Computed values

At the HSE06 on r2SCAN+rVV10 geometries level, a free-standing (011) film of 3 cation layers cut from polar orthorhombic (Pca21) ZrO2 (polar axis c, bare, faces named by its polarization as cut) (remark: not checked against measurements) shows an energy of the crystal that it was cut from relative to the bulk monoclinic (P21/c) phase of 62.7 meV per cation.
According to LDA on r2SCAN+rVV10 geometries, the 6-cation-layer unsupported (101) slab of polar Pmn2_1 HfO2 (indexed on a 3.4 × 5.1 × 3.8 Å cell, with 1 × (OH⁻ added on the positive face and H⁺ added on the negative face) per 26 Å² cell, faces named by its polarization as cut) (remark: not checked against measurements) has an energy of the crystal that it was cut from relative to the bulk monoclinic (P21/c) phase of 101.0 meV per cation.
At the r2SCAN on r2SCAN+rVV10 geometries level, a free-standing (001) film of 6 cation layers cut from tetragonal (P42/nmc) Hf0.5Zr0.5O2 (indexed on a 3.6 × 3.6 × 5.2 Å cell, Hf and Zr in alternate planes, 1×2 cell, bare) (remark: not checked against measurements) shows an energy of the crystal that it was cut from relative to the bulk monoclinic (P21/c) phase of 113.7 meV per cation.